Computed values

We ran r2SCAN+rVV10 with PBEsol's Born charges and ε∞ on perovskite BaTiO3 with 4 La for Ba and 4 Ga for Ti in 8 formula units (one quasi-random cell, stress-free, space group Cc, pseudocubic axes a ≤ b ≤ c, single domain at 0 K and fixed strain) (remark: this method missed its lab check) and found that its lowest principal static permittivity is 63.7, its middle principal static permittivity is 75.9 and its highest principal static permittivity is 87.0.
We ran DFT-PBEsol on B/F co-substituted rutile TiO₂ (1 Ti-site B and 1 O-site F per 16 f.u.) (lowest-energy configuration found, relaxed to zero stress, space group P1, ideal rutile axes with a ≤ b, single domain at 0 K and constant strain) (remark: the same calculation in r2SCAN+rVV10 missed its lab check; the rutile cell can't hold a distortion that may lower it; the cell is polar, so this may be a frozen ferroelectric's response; undoped rutile TiO2 comes out much too soft) and found that its lowest principal static permittivity is 125, its middle principal static permittivity is 134 and its highest principal static permittivity is 246.
We ran DFT (LDA) on perovskite-phase SrZrO₃ with Y occupying 1 of the Zr sites and F occupying 1 of the O sites in 8 formula units (most stable configuration found, fully relaxed, P1 symmetry, pseudocubic a ≤ b ≤ c, clamped single-domain values at 0 K) (remark: the same calculation in r2SCAN+rVV10 missed its lab check; the cell is polar, so this may be a frozen ferroelectric's response) and found that its lowest principal static permittivity is 28.0, its middle principal static permittivity is 28.5 and its highest principal static permittivity is 35.5.
When perovskite BaTiO3 with 1 Y for Ti and 1 interstitial H in 8 formula units (lowest arrangement found, stress-free, space group P1, pseudocubic axes a ≤ b ≤ c, single domain at 0 K and fixed strain) is calculated with DFT-PBEsol (remark: the same calculation in r2SCAN+rVV10 missed its lab check; the cell is polar, so this may be a frozen ferroelectric's response), the lowest principal static permittivity is 24.3, the middle principal static permittivity is 36.2 and the highest principal static permittivity is 55.8.